HfZrO4 (space group P21), Re on Zr's site, an ordered alloy
functional: r2SCAN
Bader charge of the Re atom (defect charge -3): 1.00 e
Bader charge of the Re atom (defect charge -5): 0.45 e